molecular O2 at an interstitial site in a-Ga-Zn-O (Ga:Zn atomic ratio 5:1) / DFT-HSE06 (remark: a learned potential made the glass; not checked against measurements, and a related check on crystals missed) / standard deviation of the (0/-2) charge transition level across sites adjacent to voids 0.11 eV / standard deviation of the (0/-1) charge transition level across sites adjacent to voids 0.23 eV / standard deviation of the (-1/-2) charge transition level across sites adjacent to voids 0.15 eV